Simulation summary

1. wurtzite GaN (space group P63mc), B on Ga's site next to a vacancy of Ga, charge 0, spin 3/2, about C1 symmetry, nucleus: Ga with 4 N at 1.92 to 2.00 Å, 2.0 Å from the atom with the most spin: DD-PBE0 on HSE06 geometries (remark: the isotropic part lacks core polarization) isotropic hf interaction constant a of ⁶⁹Ga -30.2 MHz, anisotropic part (A∥ − a_iso)/2 of the ⁶⁹Ga hyperfine interaction 1.02 MHz